Formula  Space group  Method  Theoretical density [g/cm^3]  Decomposition energy (negative if stable) [meV atom⁻¹]  Cohesive energy (E_coh) [eV per atom]  DOS at the Fermi level [per eV per atom]
Hf2Pt2In  No. 136  r²SCAN  15.02  -26  6.33  0.46